At the PBE+D3(BJ) level, the Al2Ga3As3Sb2(11-20) surface [R3m] (film thickness 8.3 Å) (remark: doubtful: it includes the strain energy of another functional's geometry) shows a surface energy of 0.75 J/m².

According to r2SCAN meta-GGA, the (100) surface of YB4 [P4/mbm] (14.2 Å film) (remark: doubtful: it includes the strain energy of another functional's geometry) has a surface energy of 2.61 J/m².

According to optB86b-vdW, the V3B2(1 0 0) surface [P4/mbm] (film thickness 11.5 Å) (remark: doubtful: it includes the strain energy of another functional's geometry) has a surface energy of 4.31 J/m².

At the MACE-MPA-0 (machine-learned potential) level, the PdCo(10-10) surface [R-3m] (film thickness 5.4 Å) shows a surface energy of 1.67 J/m².

According to DFT (PBEsol), the TiZrSi2(1 0 0) surface [Pmn21] (film thickness 7.4 Å) has a surface energy of 2.08 J/m².

At the PET-OMat-S (machine-learned potential) level, the rock salt silicon carbide(0 0 1) surface (film thickness 12.2 Å) shows a surface energy of 1.21 J/m². As measured, SiC (hexagonal, P63mc) has a mean surface energy of 3 J/m².

According to optB88-vdW, a (1 0 0)-oriented surface of HfGeO4 (hafnium germanate) [Cmmm] (film thickness 9.8 Å) (remark: doubtful: it includes the strain energy of another functional's geometry) has a surface energy of 1.23 J/m².

At the DFT (PBE) level, a (1 0 1)-oriented surface of Bi2O2Te (bismuth oxytelluride) [I4/mmm] (film thickness 3.8 Å) (remark: doubtful: it includes the strain energy of another functional's geometry) shows a surface energy of 0.31 J/m².

At the DFT (PBEsol) level, the Zr2CsAs2(1 0 0) surface [I4/mmm] (film thickness 9.1 Å) shows a surface energy of 0.97 J/m².

According to r2SCAN+D3(BJ), the Al3GaSb4(11-20) surface [R3m] (film thickness 10.9 Å) (remark: doubtful: it includes the strain energy of another functional's geometry) has a surface energy of 0.76 J/m².

At the PET-OMat-S (machine-learned potential) level, the (10-10) surface of YSc2N3 [P-3m1] (8.5 Å film) shows a surface energy of 2.66 J/m².

According to DFT (PBE), the B1 lead telluride(0 0 1) surface (film thickness 9.6 Å) (remark: doubtful: it includes the strain energy of another functional's geometry) has a surface energy of 0.19 J/m².

According to DFT (PBE), a (10-10)-oriented surface of stumpflite (PtSb) (film thickness 11.0 Å) has a surface energy of 0.57 J/m².

According to DFT (PBEsol), a (0 0 1)-oriented surface of chlorargyrite (silver chloride) (film thickness 5.5 Å) (remark: doubtful: it includes the strain energy of another functional's geometry) has a surface energy of 0.21 J/m².

At the DFT (PBEsol) level, a (0 0 1)-oriented surface of HfO2 (hafnium oxide) [Pbca] (film thickness 10.1 Å) shows a surface energy of 1.84 J/m².

According to PET-OMat-S (machine-learned potential), the CoMnV2Sb2(11-20) surface [R3m] (film thickness 4.1 Å) has a surface energy of 1.36 J/m².